Calculated properties

When the reaction Si-O + HCl → Si-Cl + H-O of one molecule with one Si-O bond in Si32C16O48H32 supercell representing OSG (SiCOH) with one CH2 bridge per three oxygen bridges (mean from a sample of 3 typical bonds) is calculated with r2SCAN+rVV10 (remark: barely checked against measurements; the glass is a bond-switching model; probably about 0.2 eV too low, to judge by coupled cluster on molecules; at some sites the attacked bond doesn't fully break; a higher saddle may lie on the way; at some sites a higher saddle may lie on the way), the transition state energy E_TS (referenced to the free gas and pristine glass) is 1.58 eV and the activation energy relative to the molecule's lowest-energy state next to the bond is 1.89 eV.

We ran DD-RSH-CAM on Pd on W's site in 2H-WSe2 (P63/mmc) (remark: a charge may not be stable) and found that its lowest thermodynamically stable charge state is -2 e.

We ran ωB97M-V/SMD//B3LYP-D4 with no outer waters on the aqueous conversion of [RuO3(OH)(H2O)]⁻ (trigonal bipyramidal, triplet) to [RuO2(OH)3]⁻ (trigonal bipyramidal, singlet) (equation balanced using liquid H2O) (remark: not checked against measurements) and found that its ΔG°(25 °C) is 10.5 kJ/mol.

When I atom loss from gaseous MoI4 to form MoI3 is calculated with B2GP-PLYP-D3(BJ)//ωB97X-D3(BJ) (remark: not checked against measurements), the D_0 is 2.65 eV.

We ran PBEsol on r2SCAN geometries on dissolved Ag in Al3Sc (Pm-3m) (rich limits set by the pure elements or spontaneous vacancies, ignoring other compounds) (remark: the same calculation in r2SCAN missed its lab check) and found that its Q (V_Al mechanism, equilibrium, Al-rich, from the most stable site) is 2.74 eV and its equilibrium activation energy for diffusion by the Al vacancy mechanism, relative to its most stable site (Sc-rich limit) is 2.11 eV.

We ran r2SCAN meta-GGA on a-InGaZnO (In:Ga:Zn = 3:1:1) with one O atom replaced by F (O site originally coordinated by four In atoms at 2.10, 2.18, 2.23 and 2.40 Å) (remark: a learned potential made the glass; not checked against measurements; one site in one model) and found that its reaction energy for filling the oxygen vacancy with ½F2 (charge state 0 → +1, Fermi level at the CBM, negative if favorable) is -5.07 eV and its reaction energy for filling the oxygen vacancy with ½F2 (charge state +2 → +1, Fermi level at the CBM, negative if favorable) is -4.20 eV.

When gaseous BFI (name: fluoroiodoboron) is calculated with ωB97M-V//ωB97X-D3(BJ), the adiabatic IE is 7.32 eV.

We ran ωB97M-V//ωB97X-D3(BJ) on the breakup of the free negative ion GeClBr2⁻ into GeClBr and Br⁻ fragments (remark: not checked against measurements) and found that its fragmentation energy at 0 K is 1.96 eV.

We ran RPBE on rescaled r2SCAN geometries on a free-standing (111) nanofilm (thickness 1.32 nm) of rhodium metal (Fm-3m) (conduction along [1-21] at 300 K, 6 atomic planes thick) (remark: not checked against measurements; functionals differ widely on its moments) and found that its ballistic Landauer conductance per unit width at μ − E_F = -0.2 eV is 33.5 G₀/nm, its ballistic Landauer conductance per unit width at μ − E_F = -0.1 eV is 33.0 G₀/nm, its ballistic Landauer conductance per unit width at μ − E_F = +0.1 eV is 29.2 G₀/nm and its ballistic Landauer conductance per unit width at μ − E_F = +0.2 eV is 29.4 G₀/nm.

When an interstitial H defect in the near-interface region of a HfO2/SiO2/Si0.75Ge0.25(001) stack with the Si0.75Ge0.25 strained to match Si (in Si0.75Ge0.25, 6.6 Å from the lower Si0.75Ge0.25(001)/SiO2 interface (no. 4), bonded to 2 Si for q = +1 and 1 Si for q = -1) is calculated with HSE06 hybrid DFT (remark: one site in one model; this method missed its lab check), the effective correlation energy U for defect charge q = 0 is -0.27 eV.

When a free-standing (110) nanofilm (thickness 0.42 nm) of aluminum (Fm-3m) (3 ML, T = 300 K, I ∥ [1-10], atomic-sphere projection) is calculated with r2SCAN meta-GGA, the fraction of the ballistic conductance carried by layer 1 from the top is 34.3 % and the fraction of the ballistic conductance carried by layer 2 from the top is 31.4 %.

When the point defect Bi_Si in beta-silicon nitride is calculated with r2SCAN meta-GGA, the distance between Bi and its nearest neighbor N in the -3 charge state is 2.23 Å and the off-center distance of the Bi dopant, charge state -3 is 2.09 Å.

When Al(C2H5)2(EtCp) adsorbed on Al/Co-terminated CoAl(110) is calculated with r2SCAN+rVV10//rev-vdW-DF2 (remark: the same calculation in rev-vdW-DF2 missed its lab check on binding energies; the slab's lower magnetic state isn't used), the G_ads (harmonic), 10 Pa, 200 °C is -1.97 eV, the G_ads (harmonic), 10 Pa, 300 °C is -1.62 eV and the G_ads (harmonic), 10 Pa, 400 °C is -1.27 eV.

We ran LAK ΔSCF on r2SCAN geometries on a Ga atom (neighbours O at 1.83, 1.84, 1.85 and 1.87 Å; nearest metal Zn at 3.07 Å) in amorphous 2:1:2 indium-gallium-zinc oxide (defect-free, melt-quenched sample 3) (remark: not checked against measurements; a learned potential made the glass) and found that its XPS chemical shift ΔE_b of the Ga 2p level relative to its mean in the defect-free film is 0.01 eV.

When heavily fluorine-doped β-Ga2O3 (C2/m) with dopants occupying 5.56% of the oxygen sites (3.2×10²¹ atoms/cm³) (periodically repeated neutral dopants, site with 3 Ga neighbors (1 tetrahedrally coordinated), r2SCAN lattice constants of the pristine host, site symmetry m, no SOC) is calculated with HSE06 on r2SCAN geometries (remark: this method missed its lab check; another form is close in energy, and other methods may prefer it), the electron optical effective mass along a from the rigid bands of the pristine host at equal carrier density is 0.591 m0, the m_opt,b of the pristine host under rigid-band electron doping to the same carrier concentration is 0.556 m0 and the m_opt along c* of the pristine host under rigid-band electron doping to the same carrier concentration is 0.546 m0.

When polar orthorhombic (Pca21) ZrO2 with Bi on 18.8% of the cation sites and compensating vacancies on 4.69% of the O sites (zero external stress, single Zr26Bi6O61 SQS cell, lowest-lying free (unconstrained) switching path found, 32-f.u. cell) is calculated with r2SCAN meta-GGA (remark: not checked against measurements; a more distorted form of the stress-free polar phase is lower), the barrier height for polarization switching is 68.7 meV per formula unit.